1. molybdenum [Im-3m, no. 229], (100) cleavage through a layer of substitutional Se on Mo sites, 1 Se per 4 primitive in-plane unit cells (planar density 2.52 × 10¹⁴ cm⁻²), electrically neutral cell, fracture plane between layers initially 1.58 Å apart: r2SCAN+rVV10 on r2SCAN geometries (remark: not checked against measurements; r2SCAN probably overstates the clean faces' magnetism) change in unrelaxed cleavage energy per Se atom with respect to the pristine crystal -3.40 eV, ideal cleavage strength (rigid separation, estimated at the opening where the r2SCAN stress peaks) 37.3 GPa, peak traction change Δσ_max/σ_max,0 relative to the pure crystal (estimated at the r²SCAN peak opening) -16.4 %